Simulation summary

| crystal | space group | functional | near-Fermi-level density of states (DOS, window half-width ≈ 0.4 eV) [states/eV per atom] |
|---|---|---|---|
| Sb<sub>3</sub>Te<sub>2</sub> | R-3m | HSE06 hybrid DFT | 0.439 |